{"formula": "trigonal CaZn7O8", "sg": "P3m1", "xc": "r2SCAN+SOC", "intrinsic a-axis conductivity per unit relaxation time (σ_a/τ) at T = 900 K [×10¹⁸ per Ω m s]": 0.00077, "undoped electrical conductivity over relaxation time along the c axis at 900 K [×10¹⁸ per Ω m s]": 0.00073}
{"formula": "orthorhombic Ba3AlS4Br", "sg": "Pnma", "xc": "r2SCAN and r2SCAN+rVV10", "electronic contribution to the dielectric constant": 4.44, "ionic permittivity": 7.95, "index of refraction (n)": 2.11, "n_max − n_min": 0.037, "sub-bandgap reflectance": 0.127, "electronic contribution to the polarizability [Å³ per formula unit]": 32.1}